First-principles data

When TcPt3B in P3m1 is calculated with r2SCAN, the crystallographic density D$_{x}$ is 17.13 g/cc, the energy above the lowest-energy combination of other phases is 147 meV per atom, the cohesive energy per atom is 6.02 eV atom⁻¹ and the DOS at E$_{F}$ is 1.12 per eV per atom.
We ran r2SCAN on tetragonal Rh$_{2}$Ti$_{2}$La in P4/nmm, no. 129 and found that its crystallographic density D$_{x}$ is 7.57 g/cc, its energy above the lowest-energy combination of other phases is 64 meV per atom, its cohesive energy per atom is 5.50 eV atom⁻¹ and its DOS at E$_{F}$ is 0.70 per eV per atom.
We ran r2SCAN+rVV10 on orthorhombic TiUO$_{5}$ in Pbcm, no. 57 and found that its crystallographic density D$_{x}$ is 6.57 g/cc, its energy above the lowest-energy combination of other phases is 121 meV per atom and its cohesive energy per atom is 6.79 eV atom⁻¹.
We ran r2SCAN+rVV10 on Cs2Mg2W3O12 in P213 and found that its crystallographic density D$_{x}$ is 5.54 g/cc, its energy above the lowest-energy combination of other phases is 14 meV per atom and its cohesive energy per atom is 5.97 eV atom⁻¹.